Simulation summary

A (211) slab of NbW₃ (Fm3̄m, #225) was studied in DFT-r2SCAN, where its surface energy σ equals 3.5 J/m^2.
Ti₂CO (R3̄m, #166) was studied in DFT-r2SCAN, where its atomic volume equals 10 Å3/atom.